* MnB2TiO6 in R-3, no. 148, neutral interstitial hydrogen atom (H_i), 40-atom simulation cell, with respect to the elemental phases: LAK (remark: doubtful: it includes the strain energy of another functional's geometry) defect formation energy 1.53 eV
* InGa7P2As6 in P1, neutral As vacancy (site 1 of 6), 32-atom cell, from the pure elements: PBEsol defect formation energy 2.39 eV
* Mg3Y2Si3N8 in Pm, no. 6, neutral native yttrium interstitial (Y_i), 32-atom simulation cell, with respect to the elemental phases: HSE06 (remark: doubtful: it includes the strain energy of another functional's geometry) defect formation energy 2.58 eV
* MgRu4FeGa2 in P4/mmm, neutral Mg-on-Ga antisite (14-fold site), 32-atom cell, from the pure elements: AM05 (remark: not the ground state; doubtful: it includes the strain energy of another functional's geometry) defect formation energy 1.48 eV
* FeF2 (iron difluoride) in Pa-3, no. 205, neutral fluorine vacancy (VF), F-rich case, periodic cell with 24 atoms: PBEsol defect formation energy 4.65 eV
* HfSiC2 in Pmc2_1, no. 26, neutral silicon vacancy (VSi), 32-atom simulation cell, with respect to the elemental phases: revTPSS (remark: doubtful: it includes the strain energy of another functional's geometry) defect formation energy 4.41 eV
* NaBaAgSnS4 in I-4, neutral Ba vacancy, 32-atom cell, from the pure elements: HSE06 (remark: doubtful: it includes the strain energy of another functional's geometry) defect formation energy 7.04 eV
* Si5C in P-3m1, no. 164, neutral silicon vacancy (VSi) (site 2 of 5), Si-rich case, periodic cell with 36 atoms: r2SCAN defect formation energy 2.43 eV
* IrCuAl2 in Fm-3m, no. 225, neutral iridium-on-copper antisite (IrCu), 32-atom simulation cell, with respect to the elemental phases: HSE06 (remark: doubtful: it includes the strain energy of another functional's geometry) defect formation energy -2.10 eV
* ThIrSi3 in I4mm, neutral Si-on-Ir antisite, under -2% of biaxial strain in the (001) plane (on the ordered crystal's own axes), 25-atom cell, from the pure elements: MACE-MPA-0 (machine-learned potential) defect formation energy 3.88 eV
* Ga4Se3S in Pmn2_1, no. 31, neutral sulfur vacancy (VS), 32-atom simulation cell, with respect to the elemental phases: rVV10 defect formation energy 2.99 eV
* SrMg8Ir4 in I4/mmm, no. 139, neutral native magnesium interstitial (Mg_i), 52-atom simulation cell, with respect to the elemental phases: r2SCAN (remark: doubtful) defect formation energy 2.11 eV